First-principles data

r2SCAN predicts that an O atom (bonded to 2 Ga and 1 Zn; 2.60 Å from the defect) at an O vacancy holding one H (charge -1; as H on metal; the missing O was bonded to 1 In, 2 Ga and 1 Zn; nearest metals Ga at 1.8 Å, Ga at 2.1 Å, In at 2.3 Å, Zn at 2.4 Å and In at 3.7 Å) in amorphous InGaZnO4 (remark: such values missed their lab check; a learned potential made the glass; metals trap two of the electrons, and in HSE06 such forms are almost never as stable as charge +1) has an oxygen-17 quadrupolar coupling C_Q of 5.67 MHz and a quadrupolar asymmetry parameter ηQ of 0.61.